{"compound": "Cu2ScAlO4", "space_group": "P2/m", "method": "DFT (PBEsol)", "remark": "without LO-TO splitting", "highest-frequency Γ mode without LO–TO splitting [1/cm]": 719}
{"compound": "YScGaN3", "space_group": "P3m1", "system": "-3% biaxial strain in the (0001) plane, other dimensions held", "method": "DFT (PBE)", "wavenumber of the lowest-lying optical phonon at the Brillouin zone centre (negative if imaginary) [1/cm]": 107.0, "average high-frequency dielectric constant": 9.718}
{"compound": "lutetium tantalate", "space_group": "#115", "experiment": "LuTaO4 (phase not stated): density = 9.75 g/cm³", "method": "DFT (r2SCAN)", "mass density [g cm⁻³]": 10.38, "mean nearest-neighbor separation [Å]": 2.077, "lattice parameter a [Å]": 3.550, "length of lattice vector c [Å]": 5.328, "mean Lu-site bond distance (CN = 4) [Å]": 2.144}
{"compound": "Zr2CN", "space_group": "#123", "method": "DFT (PBE)", "V/N [Å3/atom]": 12.6}
{"compound": "ordered Ba0.5Sr0.5HfO3", "space_group": "#123", "system": "at 5 GPa", "method": "revPBE", "calculated band gap Eg [eV]": 3.67}
{"compound": "ReMo3Se8", "space_group": "#44", "method": "PBE+D3(BJ)", "calculated band gap Eg [eV]": 0.00}
{"compound": "TiSnSe4", "space_group": "#74", "method": "RPBE", "remark": "doubtful: it includes the strain energy of another functional's geometry", "heat of formation [eV per atom]": -0.60}
{"compound": "ordered SnS1.5Se0.5", "space_group": "#8", "system": "at 1.5 GPa", "method": "PBE+D3(BJ)", "V/N [Å3/atom]": 22.3}